{"compound": "Sn2(BF4)F3", "space_group": "C2", "method": "r2SCAN+rVV10", "magnetization M [μ_B/atom]": 0.00}